Simulation summary

formula & space group & system & functional & remark & result \\
\hline
Ti on Si's site near the interface of pseudomorphic Si0.75Ge0.25 on Si(001) & - & 2.0 Å into Si from interface 1, 4-fold Si-coordinated site & r2SCAN & one site in one model & U_eff (q = 0) 1.21 eV \\
O$_{2}$ adsorbed on the (0001) surface of Ru precovered with 3.1 Me-amd per nm² & - & 1.59 nm² cell, Me-amd: N,N'-dimethylacetamidinate & rev-vdW-DF2 & - & net atoms-in-molecules (AIM) charge of the adsorbate -1.01 e; change in work function due to adsorption 0.11 eV; upper end of the adsorbate's harmonic vibrational spectrum 641 cm⁻¹ \\
amorphous InGaZnO_x (In/Ga/Zn molar ratio 2/3/1) & - & Zn atom (bonded to 4 O; 3.43 Å from the defect) at an O vacancy (charge +2; the missing O was bonded to 1 In and 2 Ga; nearest metals Ga at 2.4 Å, In at 2.5 Å, Ga at 3.4 Å, In at 3.4 Å and Ga at 3.4 Å) & r2SCAN & such values missed their lab check; a learned potential made the glass; includes a lasting rearrangement of the glass & ⁶⁷Zn NQCC (C_Q) 15.5 MHz; EFG asymmetry parameter η 0.20 \\
Si(100)-p(2×2) + 3.4 N/nm², adsorbed on the bare buckled-dimer surface & - & reaction 1/2 N2(g) → N(surface), periodic surface cell, 1.18 nm² in area & rev-vdW-DF2//r2SCAN+rVV10 & r2SCAN+rVV10 missed its lab check on metals; a rebuilt layer, which a real surface needn't reach & average ΔE of reaction over the coverage range from zero to the present coverage -1.30 eV; average reaction energy from 1.7 per nm² to this coverage -1.44 eV \\
alpha-quartz GeO$_{2}$ & - & $\mathrm{H_{i}}$-$\mathrm{F_{O}}$ complex, charge 0, atom: Ge with 1 H at 1.49 Å and 3 O at 1.76 to 1.79 Å, 1.5 Å from the defect & PBEsol ΔSCF on r2SCAN geometries & such values missed their lab check & Ge 2p core-level shift relative to the perfect crystal -0.49 eV \\
wurtzite AlN & - & $\mathrm{V_{N}}$-$\mathrm{Ga_{Al}}$ complex, total magnetic moment 0 μB for q = +1 and 1 μB for q = 0 & HISS & such values missed their lab check & free-to-bound emission linewidth at 0 K (electron capture in charge state +1) 0.51 eV; emission linewidth at 0 K for hole capture by the 0 charge state 0.53 eV \\
amorphous In-Zn mixed oxide with a molar In-to-Zn ratio of 1:1 & - & In atom (bonded to 5 O; 2.67 Å from the defect) at an O vacancy (charge +2; the missing O was bonded to 2 In and 2 Zn; nearest metals In at 2.4 Å, In at 2.7 Å, Zn at 2.7 Å, Zn at 2.7 Å and Zn at 2.7 Å) & HSE06 on r2SCAN geometries & such values missed their lab check, which had only other elements; a learned potential made the glass & quadrupole coupling constant C_Q of ¹¹⁵In -227 MHz \\
SiCH3 adsorbed on Si-terminated NiSi2(111) precovered with 5.2 CH3 per nm² & - & 1.15 nm² cell & rev-vdW-DF2 & this method missed its lab check on clean surfaces & formation energy relative to CH$_{4}$(g), SiH$_{4}$(g) and H$_{2}$(g) 0.21 eV; change in adsorbate binding energy from the clean surface (positive = weakened, negative = strengthened) 0.11 eV \\
F-covered Rh(100) at a coverage of 10.5 F atoms/nm², starting from the clean surface & - & reaction HF(g) → F(surface) + 1/2 H2(g), periodic surface cell, 1.15 nm² in area & RPBE//r2SCAN+rVV10 & r2SCAN+rVV10 missed its lab check & average ΔE of reaction over the coverage range from zero to the present coverage 0.44 eV \\
gaseous SiCl2(PH3) & - & name: dichloro(phosphine)silicon & G0W0@ωB97X-D3(BJ)//ωB97X-D3(BJ) & - & BE of occupied level 7 (levels counted from the highest, degeneracies grouped) 15.5 eV; BE of occupied level 8 (levels counted from the highest, degeneracies grouped) 16.5 eV \\
amorphous In-Zn mixed oxide with a molar In-to-Zn ratio of 1:3 & - & O atom (bonded to 2 In and 2 Zn; 3.19 Å from the defect) at an O vacancy with one H 3.5 Å away (charge -1; as H on metal; the missing O was bonded to 1 In and 3 Zn; the metals nearest to the vacant site are Zn at 1.5 Å, Zn at 2.0 Å, Zn at 2.1 Å, In at 2.1 Å and In at 3.5 Å) & r2SCAN & such values missed their lab check; a learned potential made the glass; it may ionize in a larger cell; metals trap two of the electrons, and in HSE06 such forms are almost never as stable as charge +1 & ¹⁷O quadrupolar coupling constant C_Q 2.91 MHz; EFG asymmetry parameter η 0.81 \\
cubic ordered ZnSe$_{0.25}$S$_{0.75}$ & P$\bar{4}$3m & point defect $\mathrm{O_{i}}$, ordered compound, μ$_{i}$ set to the pure elements & rev-vdW-DF2 with HSE06 band edges & a lower state may be missing; not checked against measurements & formation energy ΔE$_{f}$ with the Fermi level at the center of the bandgap 0.04 eV; favoured charge state with the Fermi energy at the middle of the band gap 0.00 e \\
tetragonal rutile SnO$_{2}$ & - & point defect $\mathrm{Co_{Sn}}$, charge 0, spin 1/2, about D2h symmetry, nucleus: Sn with 6 O at 2.06 to 2.07 Å, 5.74 Å from the atom with the most spin, mean of 8 alike & HSE06 & - & spin density integrated over the atom's Voronoi cell 0.000 electrons \\
the gas-phase protolysis WO(OH)3F + H2O → WO(OH)4 + HF & - & - & ωB97X-D3(BJ) & - & Δ$_{r}$S(298 K, 1 bar) -2.5 J/(mol K); zero-point energy difference (products minus reactants) -1.6 kJ mol⁻¹ \\
amorphous Ga-Zn oxide (Ga:Zn = 1:2) & - & O atom (neighbours Ga at 1.77 Å (which has 3 O), Zn at 1.98 Å (4 O), Zn at 2.04 Å (4 O); 3.35 Å from the defect) at an O vacancy (charge +2; the missing O was bonded to 1 Ga and 2 Zn; nearest metals Zn at 1.7 Å, Ga at 2.6 Å, Zn at 3.1 Å, Zn at 3.2 Å and Ga at 3.3 Å) & r2SCAN with half a core hole & such values missed their lab check; a learned potential made the glass & O K-edge onset energy relative to that of the same atom in the defect-free cell -1.10 eV; shift of the intensity-weighted mean energy of the O K-edge absorption vs. the same atom with the defect absent -0.46 eV \\
single N adatom on bare CoSi2(111), ending in a Si-Co-Si trilayer & - & - & RPBE & the same calculation in r2SCAN+rVV10 missed its lab check on barriers & activation energy for adatom hopping along the easiest direction 0.554 eV \\
second transition state in the aqueous cleavage of the Si-H bond of SiH(SiH3)(OH)-H (a cluster model of silicon) by HF & - & 3 further explicit waters, etchant at 1 mol/L, associative path; at this point: Si-H breaks and H transfer & ωB97M-V/SMD//B3LYP-D4 & - & Si(central)–H(leaving) Wiberg index 0.37; IAO partial charge of the central Si 1.15 e; IAO-derived partial atomic charge on the H being displaced -0.28 e \\
amorphous InGaZnO_x (In/Ga/Zn molar ratio 2/1/3) & - & Zn atom (bonded to 5 O at 1.95 to 2.14 Å), quenched sample no. 6, free of defects & r2SCAN with semicore states & such values missed their lab check; a learned potential made the glass & ⁶⁷Zn NQCC (C_Q) 9.7 MHz \\
2-atom bismuth nucleus on the clean InP(110) surface & - & most stable structure located, not reacted with the substrate & rev-vdW-DF2 & the same calculation in r2SCAN+rVV10 missed its lab check & energy per atom to break the cluster up completely into isolated adatoms on the surface 0.25 eV; dissociation energy for loss of one atom as an isolated adatom 0.50 eV; cohesive energy per atom of the adsorbed cluster, including its bonding to the surface, vs. free atoms (positive = bound) 2.36 eV \\
product complex of the gas-phase protolysis Al(CH3CH(CH3)O)(CH3)2 + CH3OH → Al(CH3O)(CH3)2 + CH3CH(CH3)OH & - & spin multiplicity 1 & ωB97X-D3(BJ) & - & Al–O separation for the bond that undergoes scission in the reaction 1.98 Å; Mayer bond order (MBO) of the Al–O bond cleaved during the reaction 0.47; H–O separation for the bond that undergoes scission in the reaction 2.16 Å; Mayer bond order (MBO) of the H–O bond cleaved during the reaction 0.03; Al-O bond distance (bond that forms during the reaction) 1.75 Å; Al-O Mayer bond order (bond formed by the reaction) 0.96 \\
wurtzite BeO & P6$_{3}$mc & point defect $\mathrm{B_{Be}}$, total magnetic moment 1 μB for q = 0 and 0 μB for q = -1 & HSE06 & one charge is never the lowest (negative U); such barriers missed their lab check, and real ones can be far lower & classical barrier to electron trapping by the defect in charge state 0, from configuration-coordinate curves 0.02 eV; nonradiative electron capture barrier in the Marcus approximation, charge state 0 before capture 0.01 eV; Marcus-theory energy barrier to hole capture, initial charge -1 1.78 eV \\
F⁻-promoted Si–O bond hydrolysis of the SiO$_{2}$ cluster model SiF$_{3}$-OSiH$_{3}$ in water & - & 3 extra explicit H2O, [etchant] = 1 M, associative alternative to the lowest pathway found & LC-ωPBE-D3(BJ)/SMD//B3LYP-D4 & this method missed its lab check; rough, as a constrained structure stands in for a saddle & ΔG‡ at 25 °C (maximum rise in G from the reactants or any prior minimum) 44.4 kJ mol⁻¹ \\
the gas-phase reaction Al(CH3CH(CH3)O)(CH3)2 + Si(NH2)(OSiH3)3 → Al(NHSi(OSiH3)3)(CH3)2 + CH3CH(CH3)OH & - & second reactant: a molecular model of an amino group on oxide; surface modeled: silicon oxynitride & collision-limit rate theory on ωB97M-V//ωB97X-D3(BJ) & not checked against measurements; no saddle was found, and the real rate may be far lower; the pair has a much lower bound form, so the molecule may stay on the site instead; the new group bends back onto the metal, which a surface may not allow; the path was sought to a higher form of the product, so it may be slower & upper limit to log10 of the reaction efficiency k/k$_{coll}$ at 100 °C (high-pressure limit) -4.1; upper limit to log10 of the reaction efficiency k/k$_{coll}$ at 200 °C (high-pressure limit) -3.6; upper limit to log10 of the reaction efficiency k/k$_{coll}$ at 300 °C (high-pressure limit) -3.2; upper limit to log10 of the reaction efficiency k/k$_{coll}$ at 400 °C (high-pressure limit) -2.9 \\
InAl3As4 & P-43m & interstitial Pd, an ordered alloy & r2SCAN & - & Bader charge of the Pd atom in charge state +1 -0.42 e; Bader charge of the Pd atom in charge state 0 -0.44 e \\